First-principles data

The (1 1 -2 11) surface of Ru (ruthenium) in P6_3/mmc, No. 194 (stepped surface with (0001) terraces, unreconstructed) was studied in LDA on rescaled PBEsol geometries (remark: not checked against measurements), where its γ_surf equals 3.64 J m-2.
rhombohedral B13N2 was studied in r2SCAN+rVV10//rev-vdW-DF2 (remark: not checked against measurements; has imaginary modes; its phonons are doubtful), where its harmonic formation enthalpy at 298 K relative to α-B and gaseous N2 at 1 bar equals -0.235 eV per atom.
Within r2SCAN+rVV10, As(In) in InP (indium phosphide) is found to have a nearest-neighbour As–P distance, charge state +1 of 2.43 Å, an As dopant offset from the lattice site at q = +1 of 0.05 Å, a nearest-neighbour As–P distance, charge state 0 of 2.46 Å and an As dopant offset from the lattice site at q = 0 of 0.15 Å.
Interstitial H next to interstitial O in 4H-SiC in P63mc (4H polytype, charge +1, Cs symmetry, local vibrational mode: the 4th highest of 7, a bend or wag of H across its bond to C) was studied in r2SCAN, where its fraction of the mode's kinetic energy localized on the defect's H atom equals 0.75, its squared amplitude of the normalized mass-weighted eigenvector on a C atom 1.09 Å from the defect H equals 0.20 and its angle of the mode eigenvector to the crystallographic c axis at the defect's hydrogen atom equals 90 degrees.
Within HSE06 on r2SCAN geometries, an O atom (bonded to 1 In, 1 Ga and 2 Zn; 3.75 Å from the defect) at an O vacancy (charge 0; the missing O was bonded to 3 In and 1 Ga; nearest metals In at 1.9 Å, In at 2.0 Å, In at 2.5 Å, Ga at 2.5 Å and Ga at 2.9 Å) in InGaZnO4 in the amorphous phase (remark: such values missed their lab check; a learned potential made the glass) is found to have an oxygen-17 quadrupolar coupling C_Q of 3.09 MHz.
Within r2SCAN-D4//ωB97X-D3(BJ), the gas-phase dissociative ionization e⁻ + BEt2Cl → BEtCl⁺ + C2H5 + 2 e⁻ (remark: not checked against measurements) is found to have an Eth (thermochemical, 0 K) of 10.64 eV.
Within r2SCAN, Co(i) in monoclinic hafnium oxide in P2_1/c, No. 14 (total magnetization (μB): 2 for q = +1, 1 for q = 0, metastable minimum for q = +1) (remark: this method missed its lab check) is found to have a (+/0) donor level above the valence band of 3.37 eV and a (+/0) donor level below the conduction band of 1.22 eV.
Within r2SCAN+rVV10, tetragonal (P42/nmc) Hf0.5Zr0.5O2 with Gd on 6.25% of the cation sites and compensating vacancies on 1.56% of the O sites (clamped to the polar phase's (001) plane at -3% biaxial strain, in its own lowest orientation, one quasi-random Hf15Zr15Gd2O63 cell) is found to have an effective coordination of O atoms of 3.4 and a mean bond distance of O to its bonded neighbours of 2.138 Å.
Within rev-vdW-DF2, an adatom of Hf on free-standing monolayer 1T-PtSe2 (remark: an unsure charge correction; such values missed their lab check) is found to have a (2+/+) double donor level above the valence band of -0.66 eV, a (2+/+) double donor level below the conduction band of 1.97 eV and an absolute (+2/+1) transition level (vacuum level = 0) of -6.52 eV.
A Zn atom (bonded to 4 O; 3.39 Å from the defect) at an O vacancy (charge 0; the missing O was bonded to 4 Zn; nearest metals Zn at 1.6 Å, Zn at 1.7 Å, Zn at 1.8 Å, Zn at 1.9 Å and Zn at 2.7 Å) in amorphous oxide with a metal composition of In:Ga:Zn = 1:3:6 was studied in r2SCAN (remark: such values missed their lab check; a learned potential made the glass), where its ⁶⁷Zn NMR quadrupolar coupling parameter C_Q equals 22.1 MHz and its η (EFG) equals 0.69.
Within ωB97M-V//ωB97X-D3(BJ), gaseous RhMeCl2 (name: dichloro(methyl)rhodium) (remark: a ground state's spin is unsure) is found to have a Rh(4d) character of the hole left by vertical ionisation of 69 %, a Cl(3p) character of the hole left by vertical ionisation of 18 %, a Rh(5s) character of the hole left by vertical ionisation of 8 %, a C(2p) character of the hole left by vertical ionisation of 4 % and a r_rms (ionized orbital, vertical ionization) of 1.4 Å.
Within r2SCAN+rVV10, a T-phase (P42/nmc) Hf0.5Zr0.5O2 (001) film with 3 layers of metal ions and vacuum on both sides (hkl relative to a 3.6 Å × 3.6 Å × 5.2 Å cell, alternating Hf and Zr cation planes, unpassivated) (remark: not checked against measurements) is found to have an average cation Bader charge in cation layer 1 from the surface (averaged over both surfaces) of 2.59 e and an average cation Bader charge in cation layer 2 from the surface (averaged over both surfaces) of 2.65 e.
Within PBEsol, Cu(100) with 25% of its top-layer atoms replaced by Pd (remark: the added element's arrangement is assumed) is found to have a work function Φ of 4.82 eV.
Within r2SCAN+rVV10, polar orthorhombic (Pca21) Hf0.5Zr0.5O2 (coherent with the (001) plane of the polar phase at -2% biaxial strain, in its own most stable orientation, one SQS supercell (Hf16Zr16O64)) (remark: not checked against measurements) is found to have a pseudocubic lattice parameter, shortest axis of 4.939 Å, an intermediate pseudocubic lattice parameter of 5.145 Å and a long-axis lattice parameter of the pseudocubic cell of 5.268 Å.
the aqueous cleavage of the Si-Br bond of Si(SiH3)3-Br (a cluster model of silicon after a halogen's etch) by water (helped by NH4⁺) (3 further explicit waters, etchant at 1 mol/L, associative path) was studied in LC-ωPBE-D3(BJ)/SMD//B3LYP-D4 (remark: this method missed its lab check), where its Gibbs free energy of association of the separated reactants into the reactant complex at 25 °C equals 31.0 kJ mol⁻¹, its ΔG_TS1 relative to the sum of the isolated reactants (Si–O bond making, T = 25 °C) equals 37.7 kJ mol⁻¹, its ΔG of the adduct intermediate with respect to the separate reactants at 25 °C equals 23.0 kJ mol⁻¹, its Gibbs energy of the Si–Br cleavage/H-transfer transition state TS2 at 25 °C relative to the reactants at infinite separation equals 23.0 kJ mol⁻¹ and its relative Gibbs energy of the post-reaction complex (25 °C, separated reactants as zero) equals 11.1 kJ mol⁻¹.
the acid dissociation [Ir(OH)4(H2O)2] ⇌ [Ir(OH)5(H2O)]⁻ + H⁺ in water was studied in r2SCAN-D4/SMD//B3LYP-D4 with no outer waters and a literature proton hydration energy (remark: the same calculation in ωB97M-V/SMD missed its lab check; the method's mean absolute error on like measurements is 4.0 log units), where its pKa value at 25 °C equals 5.7.